Simulation summary

Compound	Space group	Case	Method	Remark	Isotropic hyperfine parameter a for ²⁷Al [MHz]	Axial hyperfine coupling constant b of ²⁷Al with A∥ = a + 2b [MHz]
α-aluminium oxide	R-3c	Si–H defect pair (Si_{Al}–H_{i}), charge -1, spin 1/2, about C3 symmetry, nucleus: Al with 6 O at 1.88 to 1.96 Å, 3.1 Å from the atom with the most spin	HSE06	the isotropic part lacks core polarization	-5.49	0.78
2H-aluminium nitride	-	N-on-Al antisite (NAl), charge -2, spin 1, about Cs symmetry, nucleus: Al with 4 N at 1.86 to 1.93 Å, 2.41 Å from the atom with the most spin, mean of 2 alike	r2SCAN on HSE06 geometries	the isotropic part lacks core polarization	27.2	2.25